First-principles data

Compound & Symmetry & Case & Method & Volume [Å³ per atom] \\
\hline
beta-InSe & P63/mmc & +2% biaxial strain in the (0001) plane & rev-vdW-DF2 & 30.8 \\